a Ge dangling bond (backed by two Si and one Ge) near the interface of SiO2 on relaxed Si0.5Ge0.5(001) (0.9 Å into the Si0.5Ge0.5 from interface 1, total charge -1, reaction: Ge-H + H in a bond of the channel → bare Ge + H2) was studied in HISS + transition-state theory with a kT/h prefactor (remark: one path at one site in one model; the bonds that change differ from those named; the same calculation in HSE06 missed its lab check), where its log10 k$_{f}$ (k$_{f}$ in s⁻¹, ZPE-corrected) at 125 °C equals 6.3, its log10 k$_{f}$ (k$_{f}$ in s⁻¹, ZPE-corrected) at 400 °C equals 9.2, its log10(k$_{reverse}$ [s⁻¹]) at 125 °C, incl. ZPE equals 8.2 and its log10(k$_{reverse}$ [s⁻¹]) at 400 °C, incl. ZPE equals 10.3. a normal Si–Si bond in the vicinity of the Si$_{0.75}$Ge$_{0.25}$(001)/SiO$_{2}$ interface (Si$_{0.75}$Ge$_{0.25}$ at the in-plane lattice constant of Si) (1.6 Å into the Si0.75Ge0.25 from interface 1, total charge 0, reaction: Si-Si + H2S → Si-SH + H-Si) was studied in r2SCAN + transition-state theory with a kT/h prefactor (remark: one path at one site in one model; an end point may not be fully relaxed; more than one step, with one saddle converged; the reactants have a lower arrangement; not checked against measurements), where its log10 k$_{f}$ (k$_{f}$ in s⁻¹, ZPE-corrected) at 125 °C equals -12.4 and its log10 k$_{f}$ (k$_{f}$ in s⁻¹, ZPE-corrected) at 400 °C equals -1.8. a regular Si-N bond near the interface of nitrided SiO2 on the polar faces of 4H-SiC (1.6 Å into the amorphous SiO2 from interface 1, the Si face, (0001), of 4H-SiC against nitrided SiO2, total charge 0, reaction: Si-N + H2 → Si-H + H-N) was studied in RPBE + transition-state theory with a kT/h prefactor (remark: one path at one site in one model; may include a change elsewhere in the stack; not checked against measurements), where its log10 k$_{f}$ (k$_{f}$ in s⁻¹, ZPE-corrected) at 125 °C equals -18.4, its log10 k$_{f}$ (k$_{f}$ in s⁻¹, ZPE-corrected) at 400 °C equals -5.4, its log10(k$_{reverse}$ [s⁻¹]) at 125 °C, incl. ZPE equals -1.3 and its log10(k$_{reverse}$ [s⁻¹]) at 400 °C, incl. ZPE equals 4.8. Within r2SCAN + transition-state theory with a kT/h prefactor, a regular Hf-O bond near the interface of monoclinic HfO$_{2}$(001) on amorphous SiO$_{2}$ (0.3 Å into the monoclinic HfO2 from interface 1, total charge 0, reaction: Hf-O + H2S → Hf-SH + H-O) (remark: one path at one site in one model; not checked against measurements) is found to have a log10 k$_{f}$ (k$_{f}$ in s⁻¹, ZPE-corrected) at 125 °C of 5.5, a log10 k$_{f}$ (k$_{f}$ in s⁻¹, ZPE-corrected) at 400 °C of 8.7, a log10(k$_{reverse}$ [s⁻¹]) at 125 °C, incl. ZPE of 9.1 and a log10(k$_{reverse}$ [s⁻¹]) at 400 °C, incl. ZPE of 10.9. a regular Si-O bond near the interface of HfO2/nitrided SiO2 on Si(001) (1.4 Å into the amorphous SiO2 from interface 2, the first interface of SiO2 with HfO2, total charge 0, reaction: Si-O + H2O → Si-OH + H-O) was studied in r2SCAN + transition-state theory with a kT/h prefactor (remark: one path at one site in one model; the reactants have a lower arrangement; not checked against measurements), where its log10 k$_{f}$ (k$_{f}$ in s⁻¹, ZPE-corrected) at 125 °C equals -0.3 and its log10 k$_{f}$ (k$_{f}$ in s⁻¹, ZPE-corrected) at 400 °C equals 5.3. Within HISS + transition-state theory with a kT/h prefactor, a Si dangling bond (backed by three Si) near the interface of SiO2 on Si(001) (0.7 Å into the Si from interface 2, total charge 0, reaction: Si-F + H2O → Si-OH + HF) (remark: one path at one site in one model; not checked against measurements) is found to have a log10 k$_{f}$ (k$_{f}$ in s⁻¹, ZPE-corrected) at 125 °C of -1.9, a log10 k$_{f}$ (k$_{f}$ in s⁻¹, ZPE-corrected) at 400 °C of 4.4, a log10(k$_{reverse}$ [s⁻¹]) at 125 °C, incl. ZPE of 0.9 and a log10(k$_{reverse}$ [s⁻¹]) at 400 °C, incl. ZPE of 6.0. a Ga dangling bond back-bonded to three N atoms near the interface of SiO$_{2}$ on the polar faces of Al$_{0.25}$Ga$_{0.75}$N (0.6 Å into the Al0.25Ga0.75N from interface 1, the metal face, (0001), of Al0.25Ga0.75N against SiO2, total charge 0, reaction: Ga• + H2O → Ga-OH + H) was studied in r2SCAN+rVV10 + transition-state theory with a kT/h prefactor (remark: one path at one site in one model; the released atom ends up bonded, not free; more than one step, with one saddle converged; not checked against measurements), where its log10 k$_{f}$ (k$_{f}$ in s⁻¹, ZPE-corrected) at 125 °C equals -5.1 and its log10 k$_{f}$ (k$_{f}$ in s⁻¹, ZPE-corrected) at 400 °C equals 2.5. a Ge dangling bond (backed by two O and one Ge) near the interface of GeO2 on Ge(001) (model 2) (1.1 Å into the amorphous GeO2 from interface 1, total charge 0, reaction: Ge-H + HF → Ge-F + H2) was studied in RPBE + transition-state theory with a kT/h prefactor (remark: one path at one site in one model; not checked against measurements), where its log10 k$_{f}$ (k$_{f}$ in s⁻¹, ZPE-corrected) at 125 °C equals -5.9, its log10 k$_{f}$ (k$_{f}$ in s⁻¹, ZPE-corrected) at 400 °C equals 2.0, its log10(k$_{reverse}$ [s⁻¹]) at 125 °C, incl. ZPE equals -1.6 and its log10(k$_{reverse}$ [s⁻¹]) at 400 °C, incl. ZPE equals 4.6. an As dangling bond with two Ga and one Al back bonds near the interface between Al$_{2}$O$_{3}$ and As-terminated GaAs(001) (1.0 Å into the GaAs from interface 2, the lower As-terminated (001) face of GaAs against Al2O3, total charge 0, reaction: As-H + H2O → As-OH + H2) was studied in r2SCAN+rVV10 + transition-state theory with a kT/h prefactor (remark: one path at one site in one model; more than one step, with one saddle converged; not checked against measurements), where its log10 k$_{f}$ (k$_{f}$ in s⁻¹, ZPE-corrected) at 125 °C equals -20.8, its log10 k$_{f}$ (k$_{f}$ in s⁻¹, ZPE-corrected) at 400 °C equals -6.8, its log10(k$_{reverse}$ [s⁻¹]) at 125 °C, incl. ZPE equals -24.2 and its log10(k$_{reverse}$ [s⁻¹]) at 400 °C, incl. ZPE equals -8.8.